Within r²SCAN+rVV10, SrCaNb2O6 [No. 121] (remark: doubtful: it includes the strain energy of another functional's geometry) is found to have a formation enthalpy of -3.16 eV atom⁻¹.

Within DFT (r2SCAN), Mg2Al2MnS6 [No. 12] is found to have a formation enthalpy of -1.34 eV atom⁻¹.

Sn4Ge2S3Te3 [No. 156] was studied in DFT (LDA) (remark: doubtful: it includes the strain energy of another functional's geometry), where its formation enthalpy equals -0.28 eV atom⁻¹.

Rb3FeH6 [No. 225] was studied in MACE-MPA-0 (machine-learned potential), where its formation enthalpy equals -0.17 eV atom⁻¹.